formula & space group & system & method & remark & effective activation energy for diffusion via Rh vacancies along the b axis at 300 °C (formation + migration) [eV] & apparent b-axis diffusion activation energy at 300 °C, Rh antisite–vacancy complex mechanism, formation plus migration [eV] & apparent b-axis diffusion activation energy at 300 °C, Si antisite–vacancy complex mechanism, formation plus migration [eV] & effective E_a of diffusion by the divacancy mechanism at 300 °C, b direction, sum of formation and migration energies [eV] \\
\hline
rhodium monosilicide & Pnma, No. 62 & 0.2 at.% excess Rh & RPBE + dilute-defect thermodynamics & the same calculation in r2SCAN missed its lab check on diffusion in compounds; a lower path may exist & 5.98 & 0.74 & 11.06 & 4.46 \\